DFT results

Fe5Co2Pd2Ni (Amm2), +2% uniaxial strain along [100] by DFT-PBEsol -> magnetic moment 1.86 μB per atom
Al2GaAs3 (I-4m2) by SCAN -> computed minimum direct energy gap 1.622 eV
LiAuS2 (P-1), P-1 order with 64% unlike pairs by SevenNet-l3i5 (machine-learned potential) -> modulus of rigidity (Hill average) 6.68 GPa, polycrystalline Young's modulus (Hill) 17.61 GPa, highest zone-center phonon frequency of the computed cell 411.8 cm⁻¹, ΔE vs. C2/c order -0.922 meV/atom
BN, sheet, +0.8% biaxial strain in its plane by DFT-PBE -> lowest ω_opt(Γ) (< 0 if imaginary) 804.7 cm⁻¹
FeMn7C2 (P4/mmm) by DFT (r2SCAN) (remark: doubtful: it includes the strain energy of another functional's geometry) -> formation energy 0.34 eV/atom
CoNi2Sn6 (I4/mmm), -0.8% biaxial strain in the (001) plane by CHGNet 0.3.0 (machine-learned potential) -> mean atomic volume 20.1 Å³ per atom
Zr3VTi4Si8 (Pmm2) by revPBE -> mean atomic volume 16.2 Å³ per atom
La3YO6 (P3m1) by HSE06@PBE -> computed electronic band gap 5.86 eV
Zr3MoC4 (C2/m), +3% uniaxial strain along [001] by revPBE -> mean density of states in a window of roughly ±0.2 eV centred on E_F 0.360 states/eV per atom
HfPbCSn (P3m1) by DFT-PBE -> formation energy 0.74 eV/atom
Mn3SnN (R-3m), +0.5% biaxial strain in the (0001) plane by PET-OMat-S (machine-learned potential) (remark: doubtful) -> ΔE vs. the undeformed cell 0.279 meV/atom, average of the two in-plane principal stresses (tension taken as positive) 0.558 GPa
molybdenum(IV) telluride (MoTe2), ultrathin sheet, +2% biaxial strain in its plane by DFT (LDA) -> electron affinity χ 4.16 eV
Ga4PN3 (P-43m), at 15 GPa by SevenNet-l3i5+D3(BJ) (machine-learned potential) -> mean atomic volume 12.0 Å³ per atom
Al2TaNbO8 (Cm) by HSE06@PBE -> computed electronic band gap 5.68 eV
CuGaSSe (Cc), at 2 GPa by DFT-PBEsol (remark: doubtful) -> minimum distance from Ga to its nearest neighbors 2.290 Å
SnPtS4 (P-3m1), +2% biaxial strain in the (0001) plane by GW (G0W0@PBE) -> computed electronic band gap 1.04 eV